Relaxed structures from a DFT study of these cases, among others:
- the reaction Ga* + F* + H2(g) → GaH* + HF(g) at a top Ga atom (originally bonded to 5 F) on GaF3(01-12) at its fivefold site
- the reaction GaH* + 2 F* → Ga vacancy + GaHF2(g) at a top Ga atom (originally bonded to 5 F) on GaF3(01-12) at its fivefold site
- the reaction Ga* + 3 F* → Ga vacancy + GaF3(g) at a top Ga atom (originally bonded to 5 F) on GaF3(01-12) at its fivefold site
- the reaction Ga* + 3 F* + H2(g) → Ga vacancy + GaHF2(g) + HF(g) at a top Ga atom (originally bonded to 5 F) on GaF3(01-12) at its fivefold site
- the vacancy left by removing a top Ga atom (originally bonded to 5 F) and 3 F on GaF3(01-12) at its fivefold site
- the etch reaction GaF3(s) + H2(g) → GaHF2(g) + HF(g) of bulk GaF3 (R-3c)
- gaseous GaHF2
- the reaction Ga* + F* + SiH4(g) → GaH* + SiH3F(g) at a top Ga atom (originally bonded to 5 F) on GaF3(01-12) at its fivefold site

They can include metastable forms and reference structures, such as a clean host or a free molecule. Learned potentials proposed many of the starting structures, and made any amorphous part.

A slab (F143Ga48H), relaxed in r2SCAN+rVV10 with the first 56 atoms held:
192
Lattice="14.2072 0 0 0.9766 14.1736 0 0 0 30" pbc="T T F"
F 6.819 0.623 6
F 13.922 0.623 6
F 3.511 4.167 6.001
F 10.614 4.166 6
F 7.306 7.71 6
F 14.411 7.71 6
F 3.999 11.253 6
F 11.103 11.253 6
F 2.131 0.551 7.268
F 9.235 0.551 7.268
F 4.355 1.89 7.332
F 11.459 1.89 7.331
F 5.927 4.095 7.269
F 13.031 4.095 7.268
F 1.047 5.433 7.332
F 8.151 5.433 7.331
F 2.62 7.638 7.269
F 9.723 7.638 7.268
F 4.843 8.977 7.332
F 11.947 8.977 7.331
F 6.415 11.182 7.269
F 13.519 11.181 7.269
F 1.536 12.52 7.332
F 8.639 12.52 7.331
Ga 0.254 0.226 7.605
Ga 7.357 0.226 7.605
Ga 4.05 3.77 7.606
Ga 11.153 3.77 7.605
Ga 0.742 7.313 7.606
Ga 7.846 7.313 7.605
Ga 4.538 10.857 7.606
Ga 11.642 10.857 7.605
Ga 3.792 0.278 8.02
Ga 10.896 0.278 8.02
Ga 0.484 3.821 8.02
Ga 7.588 3.821 8.02
Ga 4.28 7.365 8.02
Ga 11.384 7.365 8.02
Ga 0.973 10.908 8.02
Ga 8.076 10.908 8.02
F 7.137 2.047 8.249
F 14.241 2.047 8.249
F 2.252 3.317 8.225
F 9.355 3.317 8.225
F 3.829 5.591 8.25
F 10.933 5.591 8.249
F 6.048 6.86 8.226
F 13.151 6.86 8.225
F 7.626 9.134 8.249
F 14.729 9.134 8.25
F 2.74 10.403 8.226
F 9.844 10.403 8.225
F 4.318 12.678 8.249
F 11.421 12.678 8.249
F 6.536 13.947 8.225
F 13.639 13.947 8.225
F 11.672 3.449 9.465
F 4.575 3.452 9.468
F 1.263 6.999 9.473
F 8.36 6.993 9.473
F 5.061 10.531 9.466
F 12.16 10.533 9.466
F 1.754 14.075 9.462
F 8.854 14.076 9.466
F 3.425 0.879 9.711
F 10.522 0.877 9.71
F 7.22 4.421 9.712
F 14.324 4.421 9.708
F 3.911 7.967 9.711
F 11.011 7.959 9.713
F 7.704 11.503 9.712
F 14.806 11.509 9.708
F 5.772 0.885 10.863
F 12.873 0.886 10.856
F 1.019 2.238 10.856
F 8.122 2.239 10.874
F 2.471 4.432 10.86
F 9.568 4.431 10.864
F 4.817 5.79 10.892
F 11.916 5.786 10.876
F 6.257 7.969 10.899
F 13.363 7.981 10.867
F 1.506 9.331 10.869
F 8.602 9.322 10.885
F 2.954 11.519 10.852
F 10.051 11.51 10.859
F 5.304 12.872 10.872
F 12.4 12.871 10.872
Ga 0.471 0.468 11.215
Ga 7.576 0.463 11.22
Ga 4.269 4.007 11.223
Ga 11.374 4.009 11.221
Ga 8.07 7.546 11.231
Ga 0.954 7.556 11.233
Ga 4.754 11.101 11.216
Ga 11.858 11.095 11.22
Ga 4.029 0.47 11.481
Ga 11.133 0.471 11.48
Ga 0.725 4.009 11.477
Ga 7.829 4.01 11.481
Ga 4.508 7.563 11.476
Ga 11.626 7.558 11.485
Ga 1.208 11.103 11.476
Ga 8.311 11.1 11.483
F 9.323 0.047 11.824
F 2.221 0.05 11.824
F 3.738 2.299 11.842
F 10.835 2.299 11.838
F 6.019 3.593 11.826
F 13.12 3.585 11.816
F 0.424 5.836 11.825
F 7.532 5.839 11.846
F 2.712 7.144 11.841
F 9.817 7.137 11.841
F 4.217 9.389 11.843
F 11.321 9.385 11.839
F 6.501 10.678 11.826
F 13.605 10.68 11.824
F 0.912 12.933 11.828
F 8.017 12.927 11.841
F 0.105 1.101 12.982
F 7.212 1.098 12.989
F 3.916 4.641 12.996
F 11.008 4.644 12.99
F 0.643 8.182 13
F 7.706 8.17 13.011
F 4.395 11.73 12.988
F 11.483 11.733 12.985
F 4.571 0.121 13.234
F 11.671 0.128 13.233
F 1.275 3.62 13.21
F 8.367 3.668 13.237
F 12.185 7.214 13.232
F 1.761 10.779 13.22
F 8.847 10.752 13.237
F 4.95 7.238 13.282
F 9.584 1.012 14.445
F 13.394 4.542 14.411
F 1.567 5.913 14.371
F 13.861 11.694 14.425
F 2.49 1.02 14.451
F 4.881 2.423 14.467
F 11.96 2.433 14.473
F 6.283 4.563 14.456
F 8.666 5.973 14.478
F 10.121 8.086 14.503
F 5.3 9.501 14.485
F 12.466 9.535 14.453
F 6.756 11.61 14.462
F 2.046 13.079 14.451
F 9.14 13.058 14.47
Ga 0.683 0.699 14.674
Ga 7.787 0.684 14.679
Ga 4.485 4.215 14.683
Ga 11.599 4.235 14.677
Ga 1.32 7.783 14.686
Ga 8.322 7.772 14.691
H 2.885 7.992 14.724
Ga 4.951 11.319 14.683
Ga 12.071 11.325 14.672
Ga 4.286 0.668 15.094
Ga 11.388 0.671 15.096
Ga 0.992 4.225 15.063
Ga 8.091 4.207 15.098
Ga 4.812 7.729 15.137
Ga 11.978 7.754 15.096
Ga 1.442 11.329 15.091
Ga 8.573 11.298 15.098
F 13.839 7.335 15.325
F 6.143 0.229 15.368
F 13.243 0.248 15.367
F 0.533 2.372 15.426
F 7.633 2.36 15.437
F 2.849 3.766 15.373
F 9.948 3.796 15.373
F 11.483 5.908 15.441
F 6.651 7.331 15.386
F 8.13 9.442 15.441
F 0.976 9.519 15.388
F 3.306 10.868 15.363
F 10.427 10.866 15.368
F 4.808 12.992 15.438
F 11.902 12.997 15.436
F 4.337 5.895 15.461
F 3.941 1.237 16.7
F 11.015 1.241 16.696
F 0.629 4.794 16.667
F 7.726 4.778 16.7
F 4.351 8.336 16.695
F 11.641 8.322 16.703
F 1.117 11.944 16.686
F 8.204 11.863 16.7

A slab (F143Ga48H), relaxed in r2SCAN+rVV10 with the first 56 atoms held:
192
Lattice="14.2072 0 0 0.9766 14.1736 0 0 0 30" pbc="T T F"
F 6.819 0.623 6
F 13.922 0.623 6
F 3.511 4.167 6.001
F 10.614 4.166 6
F 7.306 7.71 6
F 14.411 7.71 6
F 3.999 11.253 6
F 11.103 11.253 6
F 2.131 0.551 7.268
F 9.235 0.551 7.268
F 4.355 1.89 7.332
F 11.459 1.89 7.331
F 5.927 4.095 7.269
F 13.031 4.095 7.268
F 1.047 5.433 7.332
F 8.151 5.433 7.331
F 2.62 7.638 7.269
F 9.723 7.638 7.268
F 4.843 8.977 7.332
F 11.947 8.977 7.331
F 6.415 11.182 7.269
F 13.519 11.181 7.269
F 1.536 12.52 7.332
F 8.639 12.52 7.331
Ga 0.254 0.226 7.605
Ga 7.357 0.226 7.605
Ga 4.05 3.77 7.606
Ga 11.153 3.77 7.605
Ga 0.742 7.313 7.606
Ga 7.846 7.313 7.605
Ga 4.538 10.857 7.606
Ga 11.642 10.857 7.605
Ga 3.792 0.278 8.02
Ga 10.896 0.278 8.02
Ga 0.484 3.821 8.02
Ga 7.588 3.821 8.02
Ga 4.28 7.365 8.02
Ga 11.384 7.365 8.02
Ga 0.973 10.908 8.02
Ga 8.076 10.908 8.02
F 7.137 2.047 8.249
F 14.241 2.047 8.249
F 2.252 3.317 8.225
F 9.355 3.317 8.225
F 3.829 5.591 8.25
F 10.933 5.591 8.249
F 6.048 6.86 8.226
F 13.151 6.86 8.225
F 7.626 9.134 8.249
F 14.729 9.134 8.25
F 2.74 10.403 8.226
F 9.844 10.403 8.225
F 4.318 12.678 8.249
F 11.421 12.678 8.249
F 6.536 13.947 8.225
F 13.639 13.947 8.225
F 4.583 3.438 9.46
F 11.672 3.448 9.473
F 1.21 7.031 9.538
F 8.374 6.993 9.462
F 5.062 10.539 9.464
F 12.158 10.543 9.47
F 1.75 14.059 9.456
F 8.857 14.085 9.468
F 3.414 0.881 9.708
F 10.518 0.886 9.708
F 7.227 4.42 9.715
F 14.263 4.46 9.672
F 3.923 7.962 9.711
F 11.047 7.971 9.716
F 7.704 11.518 9.707
F 14.806 11.485 9.717
F 0.994 2.22 10.78
F 2.47 4.407 10.806
F 6.267 7.975 10.839
F 5.767 0.895 10.859
F 12.868 0.895 10.858
F 8.119 2.252 10.881
F 9.579 4.438 10.901
F 4.838 5.764 10.873
F 11.92 5.785 10.88
F 8.608 9.341 10.868
F 2.946 11.514 10.85
F 10.048 11.535 10.858
F 5.292 12.879 10.873
F 12.396 12.885 10.872
F 13.387 7.973 10.993
F 1.5 9.306 10.974
Ga 0.461 0.454 11.202
Ga 7.571 0.475 11.218
Ga 4.276 4.008 11.211
Ga 11.383 4.016 11.229
Ga 8.063 7.563 11.214
Ga 4.745 11.093 11.217
Ga 11.849 11.105 11.224
Ga 0.718 3.995 11.358
Ga 0.977 7.534 11.388
Ga 4.025 0.472 11.474
Ga 11.125 0.479 11.475
Ga 7.824 4.025 11.489
Ga 4.531 7.552 11.481
Ga 11.619 7.569 11.494
Ga 1.202 11.092 11.488
Ga 8.308 11.111 11.479
F 2.209 0.071 11.828
F 9.319 0.069 11.837
F 3.73 2.303 11.829
F 10.842 2.309 11.844
F 6.014 3.593 11.842
F 13.139 3.583 11.83
F 7.529 5.85 11.84
F 2.755 7.051 11.8
F 9.805 7.135 11.807
F 4.231 9.382 11.835
F 11.302 9.403 11.838
F 6.501 10.694 11.823
F 13.591 10.699 11.84
F 0.9 12.936 11.821
F 8.012 12.944 11.838
F 0.437 5.764 11.868
F 0.098 1.109 12.983
F 7.2 1.119 12.988
F 3.845 4.609 12.999
F 11.105 4.645 13.028
F 7.701 8.204 12.978
F 4.392 11.753 12.978
F 11.472 11.77 12.984
F 1.28 3.45 13.076
F 4.557 0.164 13.241
F 11.671 0.151 13.238
F 8.371 3.689 13.245
F 5.125 7.181 13.204
F 12.103 7.213 13.242
F 0.747 8.002 13.205
F 1.761 10.808 13.224
F 8.839 10.783 13.239
F 3.054 8.141 14.304
F 2.469 1.068 14.447
F 11.983 2.468 14.429
F 6.269 4.582 14.43
F 1.468 5.754 14.402
F 10.046 8.128 14.427
F 5.391 9.555 14.424
F 13.847 11.752 14.435
F 2.074 13.074 14.391
F 9.58 1.051 14.471
F 4.814 2.476 14.516
F 8.649 5.991 14.495
F 12.412 9.575 14.473
F 6.757 11.698 14.46
F 9.133 13.097 14.472
Ga 0.69 0.657 14.655
Ga 7.773 0.711 14.677
Ga 11.558 4.234 14.748
Ga 4.472 4.275 14.686
Ga 8.254 7.801 14.678
Ga 4.957 11.328 14.668
Ga 12.062 11.368 14.671
Ga 1.053 4.061 14.795
F 13.442 4.485 14.953
Ga 4.743 7.81 15.041
Ga 4.275 0.676 15.104
Ga 11.386 0.701 15.082
Ga 8.062 4.239 15.097
Ga 1.298 7.736 15.095
Ga 11.857 7.801 15.094
Ga 1.452 11.329 15.078
Ga 8.554 11.324 15.099
F 6.609 7.343 15.349
F 13.617 7.305 15.327
F 6.123 0.267 15.377
F 13.264 0.297 15.379
F 7.598 2.384 15.428
F 9.908 3.759 15.394
F 4.293 5.923 15.436
F 11.371 5.905 15.444
F 8.103 9.479 15.439
F 0.895 9.591 15.361
F 3.322 10.877 15.364
F 10.414 10.932 15.376
F 4.78 13.016 15.421
F 0.583 2.388 15.472
F 2.787 3.801 15.452
F 11.899 13.049 15.45
H 1.773 7.283 16.477
F 1.17 12.055 16.641
F 3.88 1.249 16.7
F 11.102 1.347 16.674
F 7.682 4.773 16.707
F 11.402 8.341 16.688
F 4.469 8.383 16.663
F 8.199 11.909 16.699
